Within RPBE on rescaled rev-vdW-DF2 geometries, Sn on one Si site 0.3 Å below the Si-terminated C49-TiSi$_2$(021) surface (axes a < c < b) (remark: the same calculation in rev-vdW-DF2 missed its lab check on pure metals; the real surface would probably be partly covered by its own adatoms) is found to have an energy to substitute tin for silicon, with solid α-tin and solid silicon as reservoirs of -0.39 eV and a segregation energy relative to the equivalent site 5.1 Å below the surface (negative if this site is favored) of -1.75 eV.